DFT results

Calculations on the reaction Ir(C2H4)(Cp)* → Ir(C2H4)* + (Cp)* on Ir(211) with RPBE//rev-vdW-DF2 (remark: no saddle, as the path falls straight to the products; the top lies below the separated reactants or products) yield a barrier along the proposed path, relative to the adsorbed reactant of -0.06 eV. With PBEsol ΔSCF on r²SCAN+rVV10 geometries, we obtain for a C atom (bonded to 4 C) of intact adsorbed tBuCOOH on dried amorphous SiO<sub>2</sub> surface with strained, exposed Si and a free OH density of 1.4 nm⁻² (surface coverage 0.69 nm⁻²) (remark: its lab check passed, but had no case like this; one small patch, and a learned potential made the glass; the surface is metastable, as it has a lower form; at best metastable, as a reacted form is lower) a C 1s BE (vs. E<sub>vac</sub> of the adsorbate-free surface, one-point calibration to experiment) of 292.09 eV. Calculations on MoOCl4 adsorbed on a full inhibitor layer of butanethiol (bound by BuSH → C4H9* + S* + ½ H2; 2.7 per nm²), less one molecule per cell, on bare W(110) (1.48 nm² cell) with r²SCAN+rVV10 (remark: not checked against measurements) yield a molecular ΔE<sub>ads</sub> (negative for binding) of -5.07 eV. Calculations on the reaction Al(CH3)2Cl* → Al(CH3)2* + Cl* on Al-terminated γ-TiAl(110) precovered with 8.8 Cl per nm² (1.37 nm² cell) with rev-vdW-DF2 (remark: this method missed its lab check on clean surfaces' barriers; the barrier may be far too high, as the path may not begin at the reactant's lowest pose; the surface itself rearranges; counts from the reactant's rearranged layer; the search may have missed a lower arrangement of the layer; may include a further rebuilding of the surface; the layer is metastable; getting through the layer probably has a higher barrier) yield a transition-state energy referenced to the vapor-phase reactant of 0.76 eV. With r²SCAN+rVV10, we obtain for H<sub>2</sub>S adsorbate on a hydroxylated monoclinic HfO<sub>2</sub>(001) surface with a bridging OH coverage of 7.6 per nm² (molecular adsorption, coverage 0.95 nm⁻²) (remark: not checked against measurements) an adsorbate binding energy E<sub>b</sub> (more negative = stronger binding) of -0.67 eV. Calculations on gallium on a rhodium site at a coherent twin boundary (CTB) on (111) in Rh in Fm-3m, #225 with DFT-r2SCAN (remark: this method missed its lab check) yield a Δγ per 1% of sites (dilute random solution estimate) of -4.4 mJ/m². Calculations on the gas-phase dissociation IrCp(CO) → Ir(CO) + Cp with r²SCAN-D4//ωB97X-D3(BJ) (remark: not checked against measurements; a ground state's spin is unsure) yield a bond strength (BDE, 0 K) of 3.22 eV. With DFT-HSE06, we obtain for ruthenium replacing scandium in ScAl<sub>7</sub>N<sub>8</sub> in Cm, #8 (chemically ordered alloy) an emission linewidth at 300 K for hole capture by the 0 charge state of 0.61 eV. With PBE0-D3(BJ)//ωB97X-D3(BJ), we obtain for the gas-phase dissociation Pt(MeCp)Me2 → PtMe2 + MeCp (remark: not checked against measurements) a bond strength (BDE, 0 K) of 2.28 eV. With HISS, we obtain for substitutional Si on an Ga site with added H near the amorphous Al<sub>2</sub>O<sub>3</sub>/amorphous InGa<sub>3</sub>Zn<sub>2</sub>O<sub>8</sub> interface (d<sub>int</sub> = 2.0 Å (in a-InGa<sub>3</sub>Zn<sub>2</sub>O<sub>8</sub>, from interface #1)) (remark: one site in one model; shallow levels aren't counted; the passivant doesn't stay bonded at the defect; includes a wider rearrangement of the stack; its depth differs with its charge) an energetically favored charge state with the Fermi level at the top of the valence band of amorphous InGa<sub>3</sub>Zn<sub>2</sub>O<sub>8</sub> of 2 e and a q at E<sub>F</sub> = E<sub>CBM</sub> of amorphous InGa<sub>3</sub>Zn<sub>2</sub>O<sub>8</sub> of 0.00 e. With PBE0-D3(BJ)/SMD//B3LYP-D4, we obtain for Si–O bond cleavage in Si(OSiH<sub>3</sub>)(OH)<sub>2</sub>-OSiH<sub>3</sub> (a cluster model of SiO<sub>2</sub>) by H<sub>3</sub>PO<sub>4</sub> in aqueous solution (3 additional explicit H₂O, etchant at 1 mol L⁻¹, alternative pathway (associative) rather than the lowest found) (remark: this method missed its lab check) an overall free-energy barrier ΔG‡ (25 °C, largest climb from the reactants or any earlier minimum) of 74.3 kJ mol⁻¹. With HSE06 on r²SCAN geometries, we obtain for an O atom (bonded to 2 In and 1 Ga; to 3 In and 1 Zn without the defect; 2.13 Å from the defect) at an O vacancy (charge +2; the missing O was bonded to 2 In, 1 Ga and 1 Zn; nearest metals Ga at 1.7 Å, Zn at 2.1 Å, In at 2.4 Å, In at 2.5 Å and In at 3.5 Å) in amorphous 2:3:1 indium-gallium-zinc oxide (remark: such values missed their lab check; a learned potential made the glass; includes a lasting rearrangement of the glass) a ¹⁷O quadrupolar coupling constant C_Q of 2.93 MHz. Calculations on one H2O molecule in amorphous Zr2Al2O7 (at one cell's lowest site, centred 1.09 Å from the nearest atom of the undisturbed glass, closest contact H to O 1.35 Å, at rest) with r²SCAN+rVV10 (remark: a learned potential made the glass; bonds of the glass change; for the intact gas, which may also react with the glass) yield a 7th highest guest harmonic frequency in the frozen-host approximation of 520 cm-1, a 8th highest guest harmonic frequency in the frozen-host approximation of 400 cm-1 and a 9th highest guest harmonic frequency in the frozen-host approximation of 230 cm-1. With ωB97M-V//ωB97X-D3(BJ), we obtain for the gas-phase dissociative ionization e⁻ + AsO(OH)2 → As(OH)2⁺ + O + 2 e⁻ (remark: not checked against measurements) a minimum energy thermochemically required for the reaction at 0 K of 10.98 eV. Calculations on gaseous Sr(O2CH)⁺ (singlet, cation of: (formato)strontium) with ωB97X-D3(BJ) yield a zero-point energy correction of 0.635 eV, a lowest harmonic wavenumber ν̃_min of 224 cm-1 and a max. harmonic vib. freq. of 3110 cm-1. With LAK on r²SCAN geometries, we obtain for an In atom (neighbours O at 2.03, 2.12, 2.17 and 2.32 Å; nearest metal Zn at 2.96 Å; 1.89 Å from the defect) with the most spin in its sphere at an O vacancy (charge +1; the missing O was bonded to 1 In and 3 Zn; nearest metals In at 1.9 Å, Zn at 2.3 Å, Zn at 2.3 Å, Zn at 2.5 Å and Ga at 3.8 Å) in low-density amorphous InGaZnO<sub>4</sub> (5.24 g/cm³) (remark: not checked against measurements; a learned potential made the glass; the isotropic part lacks core polarization; this form is never the stable one in HSE06) a Fermi contact term for ¹¹⁵In of 3029 MHz, an A<sub>min</sub>(¹¹⁵In) (hyperfine principal value of smallest magnitude) of 2952 MHz, an A<sub>mid</sub>(¹¹⁵In) (hyperfine principal value of intermediate magnitude) of 2959 MHz and a largest-magnitude eigenvalue of the In-115 hyperfine matrix of 3177 MHz. Calculations on interstitial-type H defect near the boundary of non-crystalline HfO<sub>2</sub> on non-crystalline In<sub>3</sub>GaZn<sub>2</sub>O<sub>8</sub> (depth 2.9 Å from interface 2 into amorphous HfO<sub>2</sub>, bonded to 1 O (charge +1), to 2 Hf + 1 Zn (charge -1), E<sub>F</sub> at VBM(a-In<sub>3</sub>GaZn<sub>2</sub>O<sub>8</sub>), relative to gas-phase H<sub>2</sub> molecules) with DFT-HSE06 (remark: one site in one model; its depth differs with its charge; not checked against measurements) yield a defect formation energy E<sub>f</sub> for q = -1 of 4.16 eV. With PBEsol on r²SCAN+rVV10 geometries, we obtain for a free-standing (100) film of 6 cation layers cut from polar orthorhombic (Pca21) Hf0.5Zr0.5O2 (polar axis c, Hf and Zr in alternate planes, with 4 H2O taken up on each face per 26 Å² cell) (remark: not checked against measurements; some molecules are loosely bound and turn easily; sensitive to the arrangement of H) a vacuum level on the side the polarization points toward minus that on the opposite side of -0.24 eV. Calculations on a 4-atom platinum cluster supported on hydroxylated α-Al<sub>2</sub>O<sub>3</sub>(0001) bearing 15.3 bridging OH per square nanometre (lowest-energy isomer identified, without surface reaction) with DFT-PBEsol (remark: the same calculation in r2SCAN+rVV10 missed its lab check; the program warned about an electronic state) yield a detachment energy of one atom to an isolated adatom of 2.39 eV and an energy released per atom on forming the adsorbed cluster from free gas-phase atoms (positive if exothermic) of 3.82 eV. Calculations on gaseous OsO2Cl2⁻ (doublet, anion of: dichlorodioxoosmium) with ωB97X-D3(BJ) yield a zero-point energy correction of 0.205 eV, a lowest harmonic wavenumber ν̃_min of 60 cm-1 and a max. harmonic vib. freq. of 1000 cm-1. With DFT-HSE06, we obtain for chromium replacing magnesium in B1 MgO (ground-state configuration in each charge state) (remark: not checked against measurements) a charge-state +1 relaxation volume, Fermi level pinned to the valence band edge of -1.0 Å^3 and a relaxation volume ΔV<sub>rel</sub> of the +1 charge state, Fermi energy at the conduction band edge of 9.3 Å^3. Calculations on the aqueous equilibrium [Ce(C2H3O2)(H2O)7]²⁺ + C2H3O2⁻ ⇌ [Ce(C2H3O2)2(H2O)6]⁺ + H2O (ligand, in any protonation state: acetate) with ωB97M-V/SMD//B3LYP-D4 with no outer waters (remark: this method missed its lab check; the method's mean absolute error on like measurements is 8.1 log units) yield a log stability constant (log₁₀ K) at 25 °C of 6.3 and a standard reaction Gibbs energy at 25 °C of -35.7 kJ mol⁻¹. Calculations on an O atom (neighbours In at 2.17 Å (which has 6 O), In at 2.20 Å (6 O), In at 2.22 Å (5 O), In at 2.35 Å (6 O); 3.88 Å from the defect) at an O vacancy holding one H (charge +1; as H on metal; the missing O was bonded to 4 In; nearest metals In at 2.0 Å, In at 2.1 Å, In at 2.2 Å, In at 2.8 Å and In at 3.7 Å) in amorphous 4:1:1 indium-gallium-zinc oxide with HSE06 ΔSCF on r²SCAN geometries (remark: not checked against measurements; a learned potential made the glass; without the cell's charged background, about 0.2 eV higher per unit of positive charge) yield a core-electron binding energy shift ΔCEBE of O 1s from the O mean in the defect-free film of 0.01 eV. With DFT-HSE06, we obtain for a defect pair of gallium replacing silicon and a hydrogen interstitial defect in zinc-blende SiGe (alloy with ordered site occupancies, energetically preferred defect structure taken separately for each charge) (remark: the pair may not be bound; not checked against measurements) a charge-state -2 relaxation volume, Fermi level pinned to the valence band edge of 6.1 Å^3, a relaxation volume ΔV<sub>rel</sub> of the -2 charge state, Fermi energy at the conduction band edge of 11.7 Å^3, a minimum dE_f/dε over defect orientations for biaxial tensile strain in the (001) plane, q = -2, E<sub>F</sub> at the VBM of -46 meV/%, a maximum dE_f/dε over defect orientations for biaxial tensile strain in the (001) plane, q = -2, E<sub>F</sub> at the VBM of -40 meV/%, a lowest slope of formation energy vs. tensile strain among defect orientations, uniaxial stress along [110], charge -2, Fermi level at the valence band maximum of -26 meV/% and a max ∂E<sub>form</sub>/∂ε for [110] uniaxial stress, tension positive, maximum taken over orientations, charge state q = -2, ε<sub>F</sub> = VBM of -12 meV/%.